DFT results

With PBEsol, we obtain for the (100) surface of GdAu2Si2 (I4/mmm) (6.3 Å film) a work function Φ of 4.45 eV. Calculations on the (11-20) face of Ge1 Te2 Y3 (P-3m1) (8.5 Å thick layer) with SCAN+rVV10 yield a work function Φ of 3.39 eV. Calculations on a (110) film of Al3 Cu4 W1 (~8 Å thick, outermost Al replaced by Ir) with rev-vdW-DF2 yield a work function Φ of 5.09 eV. Calculations on the (101) face of Ir1 Ru2 Si3 (P4/mmm) (8.4 Å thick layer) with PBEsol yield a work function Φ of 4.58 eV. With optB88-vdW, we obtain for the (010) face of C4 Hf5 N1 (Immm) (6.9 Å thick layer) (remark: doubtful) a work function Φ of 3.73 eV. Calculations on the (0001) face of Ta2 W5 (R-3m) (19.3 Å thick layer) with HSE06 yield a work function Φ of 4.24 eV. Calculations on a (100) film of Co2 P2 Zr1 (film thickness ~7 Å, plane indexed on the ordered lattice, Cu replacing the outermost Co atoms) with PBEsol yield a work function Φ of 4.61 eV. With HSE12s, we obtain for the (110) surface of Ta5Mo4Ni (P4/mmm) (9.0 Å film) a work function Φ of 4.73 eV. With optB88-vdW, we obtain for the (110) surface of Y3PdZn2 (P4/mmm) (5.0 Å film) a work function Φ of 3.37 eV. With rVV10, we obtain for the (100) surface of BaCuSi (P4/nmm) (4.2 Å film) a work function Φ of 3.61 eV. Calculations on a (0001) film of Co (about 10 Å thick) with HISS (remark: doubtful) yield a work function Φ of 4.77 eV. With PBEsol, we obtain for a (001) film of Au2 Cu2 Pd1 Zn2 (film thickness ~12 Å, plane indexed on the ordered lattice, Ag replacing the outermost Au atoms) a work function Φ of 4.01 eV. Calculations on the (311) face of blue gold (AuIn₂) (11.8 Å thick layer) with PBEsol yield a work function Φ of 4.36 eV. Calculations on the (110) face of In3 Ir1 (Pnma) (5.5 Å thick layer) with r²SCAN+SOC yield a work function Φ of 4.27 eV. Calculations on a (10-11) film of Au3 Ba4 (~9 Å thick, outermost Ba replaced by Ca) with HSE06 yield a work function Φ of 2.67 eV. With N12, we obtain for a (101) film of Bi1 Lu2 O2 (roughly 7 angstroms thick, using the ordered phase's crystallographic axes) (remark: doubtful) a work function Φ of 2.55 eV. With SG4, we obtain for the (110) face of Ag1 Ir1 Sc1 Zr1 (F-43m) (4.7 Å thick layer) a work function Φ of 3.58 eV. With SOGGA, we obtain for the (10-11) face of Ag1 Cu2 Sn4 (R-3m) (7.4 Å thick layer) a work function Φ of 4.12 eV. With HSE06, we obtain for the (001) face of Cu5 Pt6 Sb1 (Immm) (5.9 Å thick layer) (remark: doubtful) a work function Φ of 5.01 eV. With SOGGA, we obtain for the (100) face of Al2 Au1 Ba1 Ge1 (I4mm) (13.3 Å thick layer) a work function Φ of 3.44 eV. Calculations on the (101) face of Ir2 V1 (I4₁/amd) (7.4 Å thick layer) with vdW-DF2 yield a work function Φ of 5.00 eV. Calculations on the (001) face of Ge2 Ni1 Pd2 Ru1 (P4₂/nmc) (19.1 Å thick layer) with r2SCAN yield a work function Φ of 4.64 eV. Calculations on the (001) face of Co1 Ni1 (C2/m) (3.8 Å thick layer) with r2SCAN yield a work function Φ of 4.81 eV. With r2SCAN, we obtain for the (010) face of Ag1 Au1 Ni2 Sn4 (C2/m) (10.2 Å thick layer) a work function Φ of 4.55 eV.